First-principles data

Q: What does PET-OMat-S (machine-learned potential) give for ordered Hg$_{0.5}$Zn$_{0.5}$S (R3m) (biaxial ε$_∥$ = +2%, (0001) plane)?
A: The E$_{strained}$ − E$_{unstrained}$ is 6.007 meV per atom and the average of the two in-plane principal stresses (tension taken as positive) is 2.003 GPa.

Q: What does PBE+D3(BJ) give for BiSb3Te6 (Pm) (-2% uniaxial strain along [010])?
A: The E$_{strained}$ − E$_{unstrained}$ is 2.019 meV per atom and the applied uniaxial stress (σ > 0 for tension) is -1.014 GPa.

Task: estimate the DFT-PBE result for HfZrO4 (P-4m2) (-0.75% biaxial strain in the (001) plane).
Answer: E$_{strained}$ − E$_{unstrained}$ 2.427 meV per atom and average of the two in-plane principal stresses (tension taken as positive) -4.209 GPa

Q: What does DFT-PBE give for ordered NaCl$_{0.75}$Br$_{0.25}$ (I4/mmm) (biaxial ε$_∥$ = +0.75%, (100) plane)?
A: The E$_{strained}$ − E$_{unstrained}$ is 0.189 meV per atom and the average of the two in-plane principal stresses (tension taken as positive) is 0.370 GPa.

Task: estimate the GFN1-xTB (tight binding) result for a sheet of MoSe2 (+1% uniaxial strain in its plane, at right angles to a shortest lattice vector).
Answer: E$_{strained}$ − E$_{unstrained}$ 0.741 meV per atom and in-plane uniaxial stress (+ tensile, − compressive) 0.715 N/m

Task: estimate the rigid-ion Morse (force field) result for κ-Al$_2$O$_3$ ((010) plane strained biaxially by +2.4%, remaining dimensions unchanged).
Answer: E$_{strained}$ − E$_{unstrained}$ 16.69 meV per atom and average of the two in-plane principal stresses (tension taken as positive) 12.12 GPa

Q: What does DFT-PBE give for ordered Si$_{0.25}$Ge$_{0.75}$ (P3m1) (biaxial ε$_∥$ = -1.5%, (0001) plane)?
A: The E$_{strained}$ − E$_{unstrained}$ is 5.727 meV per atom and the average of the two in-plane principal stresses (tension taken as positive) is -2.747 GPa.

Q: What does DFT-PBEsol give for W3GeSi5 (Cm) (+3% uniaxial strain along [010])?
A: The E$_{strained}$ − E$_{unstrained}$ is 16.16 meV per atom and the applied uniaxial stress (σ > 0 for tension) is 12.34 GPa.

Task: estimate the DFT-PBEsol result for ordered GaP$_{0.5}$As$_{0.5}$ (Pmn2$_1$) (biaxial ε$_∥$ = +2%, (001) plane).
Answer: E$_{strained}$ − E$_{unstrained}$ 6.214 meV per atom and average of the two in-plane principal stresses (tension taken as positive) 2.358 GPa

Task: estimate the SevenNet-l3i5+D3(BJ) (machine-learned potential) result for ordered GaSe$_{0.625}$S$_{0.375}$ (Cm) (biaxial ε$_∥$ = -2.4%, (100) plane).
Answer: E$_{strained}$ − E$_{unstrained}$ 11.27 meV per atom and average of the two in-plane principal stresses (tension taken as positive) -3.360 GPa

Q: What does DFT-PBEsol give for Cr2AlAs (P21) (+3% biaxial strain in the (100) plane) (remark: doubtful)?
A: The E$_{strained}$ − E$_{unstrained}$ is 18.34 meV per atom.

Q: What does SevenNet-0 (machine-learned potential) give for wurtzite AlAs (biaxial ε$_∥$ = -1.5%, (0001) plane)?
A: The E$_{strained}$ − E$_{unstrained}$ is 4.775 meV per atom and the average of the two in-plane principal stresses (tension taken as positive) is -2.191 GPa.

Task: estimate the PET-OMat-S (machine-learned potential) result for YInN$_2$ (P4/mmm) (biaxial ε$_∥$ = -2%, (001) plane).
Answer: E$_{strained}$ − E$_{unstrained}$ 11.05 meV per atom and average of the two in-plane principal stresses (tension taken as positive) -6.660 GPa

Task: estimate the MACE-MPA-0 (machine-learned potential) result for ordered In$_{0.25}$Al$_{0.75}$P$_{0.5}$As$_{0.5}$ (Pmm2) (uniaxially strained by +1.6% along [100]).
Answer: E$_{strained}$ − E$_{unstrained}$ 1.832 meV per atom and applied uniaxial stress (σ > 0 for tension) 1.565 GPa

Task: estimate the DFT-PBE result for LaRu$_3$Si$_2$ (P6/mmm) (biaxial ε$_∥$ = -2.4%, (0001) plane).
Answer: E$_{strained}$ − E$_{unstrained}$ 13.96 meV per atom and average of the two in-plane principal stresses (tension taken as positive) -5.135 GPa

Task: estimate the DFT-PBE result for a 2D sheet of AlI$_3$ (strained +2% along both in-plane axes).
Answer: E$_{strained}$ − E$_{unstrained}$ 4.276 meV per atom and average in-plane stress (tensile positive) 0.642 N/m